{"formula": "transition state of the gas-phase protolysis Sc(Me-amd)Cp2 + N2H4 → Sc(Me-amd)(NH2NH)Cp + CpH", "case": "singlet path; Me-amd: N,N'-dimethylacetamidinate", "xc": "ωB97X-D3(BJ)", "H···C separation in the nascent bond [Å]": 1.29, "Mayer bond order of the forming H-C bond": 0.61}
{"formula": "LaCl3 (10-10)", "case": "reaction La(HCOO)* + 2 Cl* → La vacancy + LaCl2(HCOO)(g) at a top La atom (originally bonded to 8 Cl), surface area of 1.96 nm² per cell", "xc": "ωB97M-V//r2SCAN+rVV10", "remark": "not checked against measurements", "ΔE_des of the etch product [eV]": 5.49}